Task: estimate the DFT-HSE06 result for Ca₂AuIn (P4/mmm) (remark: doubtful: it relaxed to a cell whose proportions differ from the given one's by over 8%).
Answer: density of states N(E) averaged over approximately E_F ± 0.2 eV 0.535 states/eV per atom and average band velocity magnitude at E_F 6.110 10⁵ m/s

Task: estimate the WC result for La3Hg2 (I4/mmm).
Answer: density of states N(E) averaged over approximately E_F ± 0.2 eV 1.353 states/eV per atom

Q: What does DFT-PBEsol give for BaSrCuZn (R3m)?
A: The density of states N(E) averaged over approximately E_F ± 0.2 eV is 0.815 states/eV per atom, the G_Hill is 8.28 GPa, the Hill Young's modulus E_H is 21.74 GPa, the elastic constant C11 is 42.75 GPa, the elastic constant C12 is 22.61 GPa and the elastic constant C13 is 8.72 GPa.

Q: What does HISS give for MnFeZn₄ (P4/mmm) (+0.8% strain applied along the [100] axis)?
A: The density of states N(E) averaged over approximately E_F ± 0.2 eV is 0.213 states/eV per atom, the spin polarization around the Fermi energy is -12.49 %, the highest spin moment of any atom is 4.345 μB, the energy relative to the unstrained structure is 0.553 meV atom⁻¹ and the uniaxial stress σ (positive in tension) is 1.292 GPa.

Q: What does PBEsol+SOC give for CrAu₃ (Pm3̄m) (keeping the CrIr₃ lattice)?
A: The density of states N(E) averaged over approximately E_F ± 0.2 eV is 0.551 states/eV per atom, the highest spin moment of any atom is 3.534 μB and the largest single-atom μ_orb (magnitude) is 0.033 μB.

Q: What does DFT-PBEsol give for Sr2RhAuN (P4/mmm)?
A: The density of states N(E) averaged over approximately E_F ± 0.2 eV is 0.411 states/eV per atom, the G_Hill is 39.02 GPa, the Hill Young's modulus E_H is 100.1 GPa, the elastic constant C11 is 119.8 GPa, the elastic constant C12 is 26.60 GPa and the elastic constant C13 is 38.04 GPa.

Q: What does DFT-HSE06 give for ScZr₂ (I4/mmm)?
A: The density of states N(E) averaged over approximately E_F ± 0.2 eV is 1.292 states/eV per atom.

Task: estimate the TPSS result for Sc₄NO₃ (Pm3̄m).
Answer: density of states N(E) averaged over approximately E_F ± 0.2 eV 0.320 states/eV per atom

Task: estimate the PBEsol+SOC result for Co₇Al (Fm3̄m).
Answer: density of states N(E) averaged over approximately E_F ± 0.2 eV 1.393 states/eV per atom, highest spin moment of any atom 1.574 μB and largest single-atom μ_orb (magnitude) 0.081 μB

Q: What does WC give for Ta2P3 (P-6m2) (on the lattice of Mo2P3)?
A: The density of states N(E) averaged over approximately E_F ± 0.2 eV is 0.604 states/eV per atom.

Task: estimate the DFT-r2SCAN result for Cd2B (P-3m1) (on the lattice of Mg2B).
Answer: density of states N(E) averaged over approximately E_F ± 0.2 eV 0.281 states/eV per atom, Drude plasma energy ħω_p averaged over directions 7.822 eV, in-plane Drude plasma frequency 8.143 eV, c-axis Drude plasma frequency 7.136 eV, (ρλ)_avg over directions 10.06 10⁻¹⁶ Ω m² and bulk resistivity × MFP, basal plane 9.351 10⁻¹⁶ Ω m²

Task: estimate the DFT (LDA) result for L12 Pt3Sn (Pm-3m).
Answer: density of states N(E) averaged over approximately E_F ± 0.2 eV 0.312 states/eV per atom and average band velocity magnitude at E_F 3.043 10⁵ m/s

Q: What does DFT-r2SCAN give for C40 VSi₂?
A: The density of states N(E) averaged over approximately E_F ± 0.2 eV is 0.545 states/eV per atom and the ΔE relative to P6422 is 0.00 meV atom⁻¹.

Q: What does DFT-r2SCAN give for ScPdCuGe2 (I-4m2) (-3.6% biaxial strain in the (001) plane)?
A: The density of states N(E) averaged over approximately E_F ± 0.2 eV is 0.360 states/eV per atom, the energy relative to the unstrained structure is 22.53 meV atom⁻¹ and the direction-averaged in-plane stress σ_ip (positive for tension) is -6.372 GPa.

Q: What does HSEsol give for TiCoAgCu (P4mm)?
A: The density of states N(E) averaged over approximately E_F ± 0.2 eV is 0.663 states/eV per atom and the average band velocity magnitude at E_F is 2.727 10⁵ m/s.

Q: What does N12 give for LaGa₃Al₄ (P4/mmm)?
A: The density of states N(E) averaged over approximately E_F ± 0.2 eV is 0.446 states/eV per atom.

Task: estimate the DFT-HSE06 result for HfTa₂W₃ (Cmm2).
Answer: density of states N(E) averaged over approximately E_F ± 0.2 eV 0.719 states/eV per atom

Task: estimate the AM05 result for ScAgAu (I4mm).
Answer: density of states N(E) averaged over approximately E_F ± 0.2 eV 0.368 states/eV per atom and average band velocity magnitude at E_F 5.409 10⁵ m/s

Task: estimate the BLYP result for BaCuZnIn (R3m).
Answer: density of states N(E) averaged over approximately E_F ± 0.2 eV 0.767 states/eV per atom and average band velocity magnitude at E_F 4.145 10⁵ m/s

Q: What does DFT-HSE06 give for TiAgZnSn (P4mm)?
A: The density of states N(E) averaged over approximately E_F ± 0.2 eV is 0.418 states/eV per atom and the average band velocity magnitude at E_F is 4.477 10⁵ m/s.

Task: estimate the DFT-PBEsol result for BaRh₂Sb (R3̄m).
Answer: density of states N(E) averaged over approximately E_F ± 0.2 eV 0.421 states/eV per atom, average band velocity magnitude at E_F 4.247 10⁵ m/s, G_Hill 26.25 GPa, Hill Young's modulus E_H 69.93 GPa, elastic constant C11 156.2 GPa and elastic constant C12 68.42 GPa

Task: estimate the DFT-r2SCAN result for EuInAlGe₂ (P3m1) (remark: doubtful).
Answer: density of states N(E) averaged over approximately E_F ± 0.2 eV 0.510 states/eV per atom

Task: estimate the MN15-L result for LiO8 (Cm) (remark: doubtful: the cells may differ in a second way, such as a distortion that only some of them made, so their differences needn't come from the stated change).
Answer: density of states N(E) averaged over approximately E_F ± 0.2 eV 0.250 states/eV per atom

Task: estimate the rVV10 result for PdTe2 (P-3m1).
Answer: density of states N(E) averaged over approximately E_F ± 0.2 eV 0.510 states/eV per atom and average band velocity magnitude at E_F 6.432 10⁵ m/s

Task: estimate the DFT-r2SCAN result for MnP-type NiSi.
Answer: density of states N(E) averaged over approximately E_F ± 0.2 eV 0.259 states/eV per atom

Task: estimate the r2SCAN+rVV10 result for PtPbBiO₆ (P312) ((0001) biaxial strain, ε = +2.4%).
Answer: density of states N(E) averaged over approximately E_F ± 0.2 eV 0.318 states/eV per atom

Q: What does DFT-HSE06 give for ordered Hf₀.₅Zr₀.₅RuSb (P4̄m2)?
A: The density of states N(E) averaged over approximately E_F ± 0.2 eV is 1.009 states/eV per atom.

Task: estimate the rSCAN result for ordered MoS₀.₅Se₀.₅Te (Pm).
Answer: density of states N(E) averaged over approximately E_F ± 0.2 eV 0.223 states/eV per atom

Task: estimate the r2SCAN+SOC result for TiTaNb₆ (Amm2) (keeping the TiTaW₆ lattice).
Answer: density of states N(E) averaged over approximately E_F ± 0.2 eV 1.341 states/eV per atom

Task: estimate the LDA+U result for SmIr₂Sn₂ (I4/mmm).
Answer: density of states N(E) averaged over approximately E_F ± 0.2 eV 0.408 states/eV per atom, spin polarization around the Fermi energy 14.83 % and highest spin moment of any atom 5.725 μB

Task: estimate the DFT-r2SCAN result for epsilon-Ti₂N.
Answer: density of states N(E) averaged over approximately E_F ± 0.2 eV 0.455 states/eV per atom

Task: estimate the DFT-HSE06 result for ordered Sn₀.₅Ge₂.₅C (R3m).
Answer: density of states N(E) averaged over approximately E_F ± 0.2 eV 0.058 states/eV per atom